Computed values

Hf2FeP (P21/m) was studied in r²SCAN, where its plasma frequency equals 2.53 eV, its Fermi velocity v<sub>F</sub> (rms) equals 3.27 ×10⁵ m/s, its ρ<sub>0</sub> × λ equals 26.5 ×10⁻¹⁶ Ω m², its minimum plasma energy ħω_p equals 1.80 eV, its maximum plasma frequency equals 2.88 eV and its product of bulk resistivity and mean free path (ρ<sub>0λ</sub>) along the optimal axis equals 19.4 ×10⁻¹⁶ Ω m².
tetragonal YTaFe<sub>2</sub> (P4/mmm, No. 123) was studied in r²SCAN, where its plasma frequency equals 3.94 eV, its Fermi velocity v<sub>F</sub> (rms) equals 3.42 ×10⁵ m/s, its ρ<sub>0</sub> × λ equals 13.1 ×10⁻¹⁶ Ω m², its minimum plasma energy ħω_p equals 2.97 eV, its maximum plasma frequency equals 4.35 eV and its product of bulk resistivity and mean free path (ρ<sub>0λ</sub>) along the optimal axis equals 11.2 ×10⁻¹⁶ Ω m².
monoclinic Sc<sub>3</sub>InO (Cm, No. 8) was studied in r²SCAN, where its plasma frequency equals 1.92 eV, its Fermi velocity v<sub>F</sub> (rms) equals 2.36 ×10⁵ m/s, its ρ<sub>0</sub> × λ equals 33.3 ×10⁻¹⁶ Ω m², its minimum plasma energy ħω_p equals 1.60 eV, its maximum plasma frequency equals 2.24 eV and its product of bulk resistivity and mean free path (ρ<sub>0λ</sub>) along the optimal axis equals 23.7 ×10⁻¹⁶ Ω m².
tetragonal ErPt<sub>2</sub>Si<sub>2</sub> (I4/mmm, No. 139) was studied in r²SCAN, where its plasma frequency equals 5.24 eV, its Fermi velocity v<sub>F</sub> (rms) equals 5.86 ×10⁵ m/s, its ρ<sub>0</sub> × λ equals 11.1 ×10⁻¹⁶ Ω m², its minimum plasma energy ħω_p equals 4.85 eV, its maximum plasma frequency equals 5.95 eV and its product of bulk resistivity and mean free path (ρ<sub>0λ</sub>) along the optimal axis equals 9.08 ×10⁻¹⁶ Ω m².